{"formula": "bare TiN(100) slab", "case": "reaction hexyne → C6H9* + H* (by C-H scission, on the surface's metal atoms; hexyne = 3-hexyne), 1.16 nm² cell, gas at 10 Pa", "xc": "transition-state theory on r2SCAN+rVV10", "remark": "this method missed its lab check on sticking probabilities; assumes that the H is carried off", "log10 of the net rate per site in s⁻¹ at 150 °C, ignoring competing reactions": -1.3, "log10 of the net rate per site in s⁻¹ at 250 °C, ignoring competing reactions": -1.0, "log10 of the net rate per site in s⁻¹ at 350 °C, ignoring competing reactions": -0.8, "log10 of the net rate per site in s⁻¹ at 450 °C, ignoring competing reactions": -0.7}
{"formula": "β-Ga2O3", "sg": "C2/m", "case": "vacancy on O's site, threefold (two tetrahedral Ga neighbors) O site, charge +2, no free-carrier scattering, 1e20 defects/cm³, averaged over directions", "xc": "PBEsol (partly with r2SCAN force constants) + T-matrix and Boltzmann transport", "remark": "the same calculation in r2SCAN missed its lab check on dopants that give free carriers; the defect's scattering is probably a little low; a lower structure may have been missed; this charge state may not be the stable one", "lattice thermal conductivity κL at 200 K [W/(m K)]": 18.3, "lattice thermal conductivity κL at 400 K [W/(m K)]": 9.68, "lattice thermal conductivity κL at 600 K [W/(m K)]": 6.73}
{"formula": "MgZr₂", "sg": "R3̄m, No. 166", "case": "r2SCAN structure", "xc": "r2SCAN+SOC", "Fermi velocity averaged over the Fermi surface [×10⁵ m/s]": 4.99}
{"formula": "bare Si(100), with buckled dimers (p(2×2))", "case": "C atom (bonded to 3 H and Al; one of 2 alike) of intact adsorbed AlMe2(OiPr), coverage 0.85 per nm²", "xc": "r2SCAN+rVV10", "remark": "at best metastable, as a reacted form is lower", "minimum C–H bond length [Å]": 1.09, "longest C-H bond distance [Å]": 1.10, "bonded C–Al distance [Å]": 1.96, "vertical position with respect to the top non-H surface atom prior to adsorption [Å]": 3.1}
{"formula": "amorphous TiO2", "case": "reaction Ti-O + NH3 → Ti-NH2 + H-O of one molecule with one Ti-O bond, at one 1.82 Å bond picked as typical, with the attacked Ti bonded to 5 O, and the leaving O to 2 Ti at an angle of 146° to the bond", "xc": "PBE0-D3(BJ) on r2SCAN+rVV10 geometries", "remark": "not checked against measurements; a learned potential made the glass; other bonds change too; the search is unsure in glasses with a metal", "initial-state energy (molecule next to the bond) referenced to the free gas and the bare glass [eV]": 1.13}
{"formula": "the reaction Ru(CH3)* → Ru* + CH3* on Ru(0001)", "xc": "rev-vdW-DF2", "remark": "this method missed its lab check", "activation barrier relative to the adsorbed reactant [eV]": 0.56}
{"formula": "sinoite (Si₂N₂O)", "case": "F–F complex (F(O)–F(O)), charge 0, C1 symmetry", "xc": "RPBE at r2SCAN's lattice", "mean F–Si distance over 2 neighbors of the defect F with the longer nearest-Si distance [Å]": 1.811, "d_min(F–Si) at the defect [Å]": 1.783}
{"formula": "MgO", "sg": "Fm3̄m, No. 225", "case": "Tc substitutional on Mg (Tc(Mg)), in its lowest form at each charge", "xc": "r2SCAN meta-GGA", "remark": "the supercell may bias an open shell's anisotropy; not checked against measurements", "one third of the trace of the isotropic elastic dipole tensor, Tr(P)/3, in the +2 charge state with the Fermi energy at the valence-band edge (positive if the defect expands the lattice) [eV]": 5.9}
{"formula": "bare rutile SnO2(110)", "case": "reaction Sn* + H(Me2amd)(g) → Sn(Me2amd)* + H* (on O) (Me2amd = N,N'-dimethylacetamidinate) at a top Sn atom (originally bonded to 5 O), 1.29 nm² cell", "xc": "r2SCAN+rVV10", "remark": "not checked against measurements; sensitive to the slab's thickness", "ΔE of ligand uptake [eV]": -3.48}
{"formula": "rutile-based superlattice of TiO₂ and SnO₂ layered parallel to the (110) plane", "case": "2 and 2 cation planes in turn, stress-free, space group P-1, the ideal rutile cell's axes a ≤ b, single domain at 0 K and fixed strain", "xc": "r2SCAN+rVV10 with PBEsol's Born charges and ε∞", "remark": "this method missed its lab check; undoped rutile TiO2 comes out much too soft", "mean zero-frequency dielectric permittivity ε(0)": 49.5, "out-of-plane static relative permittivity": 22.6, "zero-frequency relative permittivity along a": 23.6, "zero-frequency dielectric constant for E ∥ b": 22.5, "static permittivity εc": 102}
{"formula": "InGaZnO₄ (amorphous)", "case": "O atom (bonded to 2 In, 1 Ga and 1 Zn at 1.97 to 2.54 Å), defect-free, quenched sample 5", "xc": "HSE06 on r2SCAN geometries", "remark": "such values missed their lab check; a learned potential made the glass", "¹⁷O C_Q [MHz]": 1.83}
{"formula": "β-Si₃N₄", "sg": "P6₃/m, No. 176", "case": "H–H complex (Hᵢ–Hᵢ), charge -1, spin 1/2, about Cs symmetry, nucleus: Si with 4 N at 1.74 to 1.85 Å, with the most spin, mean of 2 alike", "xc": "DD-PBE0 on HSE06 geometries", "remark": "this charge is never the stable one; the isotropic part lacks core polarization", "A_iso(²⁹Si) [MHz]": -79.5, "anisotropic HF interaction constant b for ²⁹Si (defined by A∥ = a + 2b) [MHz]": -24.1}
{"formula": "addition channel of the gas-phase WOF₄ + CH₃OH reaction leading to W(CH₃O)(OH)F₄", "xc": "PBE0-D3(BJ)//ωB97X-D3(BJ)", "remark": "not checked against measurements", "ΔH_rxn at 298 K [kJ/mol]": -55.7}
{"formula": "Zn vacancy with added H near the interface of amorphous HfO₂ on amorphous InGaZn₄O₇", "case": "2.2 Å into the amorphous InGaZn4O7 from interface 1", "xc": "HISS", "remark": "one site in one model; the passivant doesn't stay bonded at the defect; the defect moves or rebonds away from this site; includes a wider rearrangement of the stack; its depth differs with its charge; the same calculation in HSE06 missed its lab check", "E(+2/-1) − EV, with EV of amorphous InGaZn₄O₇ [eV]": 1.79}
{"formula": "reaction Ru(chd)(CO)* → Ru(chd)* + CO* on Ru/Si-terminated CsCl-type RuSi(110)", "case": "chd: 1,3-cyclohexadiene", "xc": "rev-vdW-DF2", "transition-state Ru–C bond length for the bond being broken [Å]": 2.41, "abs(ν_imag) at the TS, rigid slab [1/cm]": 134, "q_ads(TS), net Bader charge [e]": -0.31, "ΔE_ZPE‡ for the forward reaction [eV]": -0.04}
{"formula": "Si dangling-bond defect of the Si_2O≡Si type near the interface of Al₂O₃ on Si(001)", "case": "0.6 Å into the Si from interface 1, the upper (001) face of Si against Al2O3, total charge 0, reaction: Si• + HCl → Si-Cl + H", "xc": "r2SCAN+rVV10", "remark": "one path at one site in one model; the released atom ends up bonded, not free; not checked against measurements", "ΔEIS vs. DB⁰ + HCl(g) [eV]": 0.73, "asymptotic reaction energy (separated reactants to separated products) [eV]": 0.76}
{"formula": "gaseous SiH2(NHtBu)", "case": "name: (tert-butylamido)dihydridosilicon", "xc": "ωB97M-V//ωB97X-D3(BJ)", "energy of the relaxed cation relative to the cation at the neutral geometry [eV]": -0.96, "E(anion, optimized) − E(anion, neutral geometry) [eV]": -0.75}
{"formula": "amorphous indium gallium zinc oxide with an atomic ratio of In:Ga:Zn = 10:1:1", "case": "In atom (bonded to 4 O and 1 H; to 5 O without the defect; 1.95 Å from the defect) at an O vacancy holding two H (charge 0; as two H on metals; the missing O was bonded to 3 In; nearest metals In at 1.7 Å, In at 2.3 Å, In at 2.3 Å, In at 3.1 Å and In at 3.6 Å)", "xc": "r2SCAN meta-GGA", "remark": "not checked against measurements; a learned potential made the glass; with the core hole its sign may differ", "initial-state chemical shift of the In 1s binding energy from its mean in the defect-free film [eV]": 0.24, "initial-state In 1s core-level binding energy shift relative to the same atom in the defect-free structure [eV]": 0.41}
{"formula": "Ru substituting for Al at the Σ5 (210)[001] symmetric tilt grain boundary in L12 Al3Sc", "case": "0.89 solute atoms per nm²", "xc": "r2SCAN meta-GGA", "min. Ru-Al interatomic distance, d_min [Å]": 2.44, "min. Ru-Sc interatomic distance, d_min [Å]": 3.00, "GB expansion along the plane normal, referenced to the clean GB [Å]": -0.08}
{"formula": "a-In-Zn-O (cation ratio In:Zn = 1:1)", "case": "In atom (bonded to 6 O at 2.12 to 2.55 Å), defect-free, quenched sample 4", "xc": "r2SCAN meta-GGA", "remark": "such values missed their lab check, which had only other elements; a learned potential made the glass", "¹¹⁵In nuclear quadrupole coupling constant (C_Q) [MHz]": -165, "EFG tensor asymmetry": 0.77}
{"formula": "nonpolar o-phase (Pbcn) HfO₂ (101) film with 8 layers of metal ions and vacuum on both sides", "case": "indexed on a 4.9 × 5.7 × 5.2 Å cell, bare", "xc": "r2SCAN on r2SCAN+rVV10 geometries", "remark": "not checked against measurements", "surface energy (mean of both faces) [J m⁻²]": 1.7, "total energy relative to the bulk m-phase (P21/c) [meV per cation]": 642.7, "bulk energy of the parent phase with respect to monoclinic P21/c bulk [meV per cation]": 92.7, "absolute value of the vacuum-level discontinuity across the film [eV]": 0.00}
{"formula": "the gas-phase reaction Li(mmp) → Li + mmp", "case": "mmp: 1-methoxy-2-methyl-2-propoxo", "xc": "PBE0-D3(BJ)", "shortest Li-O bond to the ligand that leaves, measured in the reactant before dissociation [Å]": 1.695, "r_max(Li–O), leaving ligand, reactant [Å]": 1.906, "total Wiberg-Mayer bond index to the leaving ligand": 0.28, "net Bader charge on the leaving group in the reactant [e]": -0.91, "ΔE_elec for dissociation into unrelaxed fragments [kJ/mol]": 421}
{"formula": "Si–N bond-breaking reaction between H₃PO₄ and Si(OH)₂-NH in the Si3N4 model ring Si(OH)₂NH(SiH₂NH)₃ under aqueous conditions", "case": "3 further explicit waters, etchant at 1 mol/L, associative path", "xc": "LC-ωPBE-D3(BJ)/SMD//B3LYP-D4", "remark": "this method missed its lab check; the change with temperature is unreliable; ωB97M-V's Si-N barriers are far below those from measured etch rates", "base-10 logarithm of the per-bond Eyring rate in s⁻¹ at 80 °C and an etchant concentration of 1 mol L⁻¹": 5.9, "base-10 logarithm of the per-bond Eyring rate in s⁻¹ at 160 °C and an etchant concentration of 1 mol L⁻¹": 5.1}
{"formula": "amorphous Al2O3 with 7.2 OH per nm²", "case": "C atom (in CHF2; bonded to H and 2 F, and to O of the surface) of reacted CF2 (turned into CH2F2O (with H2O from the slab, with no bond to the surface)), coverage 0.90 per nm²", "xc": "r2SCAN on r2SCAN+rVV10 geometries", "remark": "one small patch, and a learned potential made the glass; the surface is metastable, as it has a lower form; other products may be lower", "ground-state partial charge on C from Bader analysis [e]": 1.74, "Bader charge of C with the core hole (hole charge included) [e]": 0.73, "change in adsorbate Bader electron population from the ground state to the core-hole state (overestimates electron transfer)": 0.68}